DFT results

## bare Mo(110) slab, surface Mo atom (bonded to 10 Mo, and to O of the adsorbate; level with the adsorbate-free surface's top heavy atom; one of 2 alike) beside reacted N2O (split into N2 (on Mo) and O (on Mo)), surface coverage 0.89 nm⁻²
r²SCAN on r²SCAN+rVV10 geometries results
remark: other products may be lower
Mo Bader charge (ground state): 0.31 e
Q$_{Bader}$ of Mo (final state, incl. core-hole charge): -0.13 e
range of initial-state Mo 3d5/2 core-level shifts among like atoms (max − min): 0.24 eV